r2SCAN+rVV10 gives a metal–ferroelectric–metal stack (P4mm PbZr0.5Ti0.5O3 (001) film, VN (001) electrodes, short-circuited) (17 cation planes thick, ending in (Zr,Ti)O2, ordered alloy, rock-salt VN strained to fit the film, abrupt single-domain model) (remark: not checked against measurements) a lower principal strain of the electrode to fit the film (positive if tensile) of -2.7 % and a higher principal strain of the electrode to fit the film (positive if tensile) of -2.7 %.

r2SCAN+rVV10 gives a HfO2(001) thin-film capacitor (monoclinic P21/c phase, Ru(0001) electrodes, short-circuited) (8 cation planes thick, clamped to the polar phase's lattice, twofold axis a along the polar phase's long axis, hcp Ru strained to fit the film, abrupt single-domain model) (remark: not checked against measurements) a lower principal strain of the electrode to fit the film (positive if tensile) of -6.4 % and a higher principal strain of the electrode to fit the film (positive if tensile) of 2.2 %.